Simulation summary

amorphous 4:1:1 indium-gallium-zinc oxide, O atom (bonded to 4 In; 2.90 Å from the defect) at an O vacancy holding two H (charge +2; as one H on metal and a hydroxyl; the missing O was bonded to 3 In and 1 Zn; nearest metals Zn at 1.9 Å, In at 2.1 Å, In at 2.2 Å, In at 2.4 Å and In at 3.6 Å) by r2SCAN (remark: such values missed their lab check; a learned potential made the glass) -> ¹⁷O quadrupolar coupling constant C_Q 1.41 MHz, asymmetry parameter of the nuclear quadrupole interaction 0.59
amorphous 2:1:1 indium-gallium-zinc oxide, O atom (bonded to 2 In and 2 Zn; 2.37 Å from the defect) at an O vacancy (charge +2; the missing O was bonded to 2 In and 1 Zn; nearest metals In at 2.2 Å, Zn at 2.4 Å, In at 2.4 Å, In at 3.1 Å and Zn at 3.2 Å) by LAK on r²SCAN geometries (remark: such values missed their lab check; a learned potential made the glass) -> ¹⁷O quadrupolar coupling constant C_Q 2.73 MHz
amorphous InGaZnO4 (cooled at 3 K/ps), O atom (bonded to 1 Ga and 2 Zn; 2.76 Å from the defect) at interstitial H (charge -1; as H on metal; nearest metals Ga at 1.6 Å, In at 2.1 Å, Zn at 2.6 Å, Zn at 3.2 Å and Zn at 3.3 Å) by LAK on r²SCAN geometries (remark: such values missed their lab check; a learned potential made the glass; usually not the lowest form at this charge; includes a lasting rearrangement of the glass) -> ¹⁷O quadrupolar coupling constant C_Q 4.96 MHz
amorphous Ga2O3 (a-Ga2O3), O atom (bonded to 3 Ga at 1.86 to 1.90 Å), sample 4, generated by quenching, no defect introduced by LAK on r²SCAN geometries (remark: such values missed their lab check; a learned potential made the glass) -> ¹⁷O quadrupolar coupling constant C_Q 5.74 MHz
amorphous In-Ga-Zn oxide (In:Ga:Zn = 5:1:3), O atom (bonded to 4 In; 2.73 Å from the defect) at interstitial H (charge -1; as a hydroxyl; nearest metals Zn at 2.4 Å, Ga at 2.5 Å, In at 2.6 Å, In at 2.7 Å and In at 2.8 Å) by HSE06 on r²SCAN geometries (remark: such values missed their lab check; a learned potential made the glass; metals trap two of the electrons, and in HSE06 such forms are almost never as stable as charge +1) -> ¹⁷O quadrupolar coupling constant C_Q -2.53 MHz
amorphous 1:1:2 indium-gallium-zinc oxide, O atom (bonded to 2 In, 1 Ga and 1 Zn at 1.92 to 2.38 Å), sample 3, generated by quenching, no defect introduced by r²SCAN with semicore states (remark: such values missed their lab check; a learned potential made the glass) -> ¹⁷O quadrupolar coupling constant C_Q 2.15 MHz
amorphous 2:1:2 indium-gallium-zinc oxide, O atom (bonded to 2 In and 2 Zn; 3.14 Å from the defect) at an O vacancy (charge 0; the missing O was bonded to 3 In; nearest metals In at 1.8 Å, In at 1.9 Å, In at 2.5 Å, In at 3.2 Å and Zn at 3.5 Å) by LAK on r²SCAN geometries (remark: such values missed their lab check; a learned potential made the glass) -> ¹⁷O quadrupolar coupling constant C_Q -1.86 MHz
amorphous 1:3:2 indium-gallium-zinc oxide, O atom (bonded to 2 Ga and 1 Zn; 2.80 Å from the defect) at an O vacancy holding one H (charge +1; as H on metal; the missing O was bonded to 1 In and 3 Ga; nearest metals Ga at 1.6 Å, Ga at 2.3 Å, In at 2.4 Å, Ga at 2.5 Å and Ga at 3.1 Å) by HSE06 on r²SCAN geometries (remark: such values missed their lab check; a learned potential made the glass) -> ¹⁷O quadrupolar coupling constant C_Q 4.78 MHz
amorphous In-Ga-Zn oxide (In:Ga:Zn = 3:1:1), O atom (bonded to 3 In and 1 Zn; 3.53 Å from the defect) at an O vacancy holding one H (charge +1; as H on metal; the missing O was bonded to 3 In and 1 Ga; nearest metals Ga at 2.0 Å, In at 2.3 Å, In at 2.4 Å, In at 2.5 Å and In at 2.9 Å) by LAK on r²SCAN geometries (remark: such values missed their lab check; a learned potential made the glass) -> ¹⁷O quadrupolar coupling constant C_Q 2.13 MHz